Simulation summary

optB86b-vdW run on tetragonal PdPt4Ni3 (I4/mmm) finished: calculated band gap = 0.0 eV
r²SCAN run on hexagonal Hf3Pd2Al3 (P-62m), -1% uniaxial strain along [1-100] finished: calculated band gap = 0.0 eV
r²SCAN run on YPtPdIn (P63mc) finished: calculated band gap = 0.0 eV
r²SCAN+D3(BJ) run on monoclinic ordered In0.5Ga0.5P0.75As0.25 (Pm) finished: calculated band gap = 0.7 eV